Compound, Space group, Case, Method, Remark, Result
MgPt3O8, R-3m, -, DFT (LDA), -, lowest zone-center optical phonon frequency (negative if imaginary) 131.2 1/cm
Cu2HgSnSSe3, "Cm, No. 8", "Ga_Sn, 1 in 4", r²SCAN+D3(BJ)-ATM, -, ΔE_sub -0.62 eV
Sc6ZnIn, P4/mmm, "neutral B interstitial, 32-atom cell", DFT (r2SCAN), "doubtful: the cell, or its vacuum, may be too small for this result", displacement d_max of the most displaced host atom 0.934 Å
Al2GaB3N6, "P31m, No. 157", "(10-10)-oriented surface, 12.8 Å film", HSE06@PBE, -, electron affinity χ 2.09 eV